First-principles data

Q: What does optB88-vdW give for the point defect $\mathrm{Ga_{Si}}$ in PdSi (space group P2$_1$3) (site fraction 1/16)?
A: The N(E) within ~0.4 eV of E$_F$ is 0.358 states/eV per atom.

Task: estimate the AM05 result for TiNbS$_4$ (space group Cmmm).
Answer: N(E) within ~0.4 eV of E$_F$ 0.452 states/eV per atom

Task: estimate the GGA-PBE result for Cr$_4$GaAlC$_2$ (space group P$\bar{6}$m2).
Answer: N(E) within ~0.4 eV of E$_F$ 0.905 states/eV per atom

Q: What does GGA-PBE give for BaGa$_2$ (space group P4/nmm)?
A: The N(E) within ~0.4 eV of E$_F$ is 0.311 states/eV per atom.

Q: What does GGA-PBEsol give for the neutral point defect $\mathrm{Ni_{Al}}$ in RuNiAl$_2$ (space group P4/mmm) (32 atoms per supercell)?
A: The N(E) within ~0.4 eV of E$_F$ is 0.462 states/eV per atom.

Q: What does GGA-PBEsol give for the point defect $\mathrm{In_{Fe}}$ in Co$_3$NiFe$_8$ (space group Pm$\bar{3}$m) (site fraction 1/16)?
A: The N(E) within ~0.4 eV of E$_F$ is 0.871 states/eV per atom, the near-E$_F$ spin polarization is -46.58 %, the total magnetization of the cell is 50.15 Bohr magnetons and the largest local magnetic moment (spin contribution) is 2.677 Bohr magnetons.

Q: What does GGA-PBE give for the neutral point defect $\mathrm{O_{i}}$ in WRuIr$_2$O$_8$ (space group Cmmm) (24 atoms per supercell)?
A: The N(E) within ~0.4 eV of E$_F$ is 0.402 states/eV per atom.

Task: estimate the GGA-PBEsol result for the neutral point defect $\mathrm{H_{i}}$ in FeSi-type CrSi (32 atoms per supercell).
Answer: N(E) within ~0.4 eV of E$_F$ 0.960 states/eV per atom and largest local magnetic moment (spin contribution) 0.000 Bohr magnetons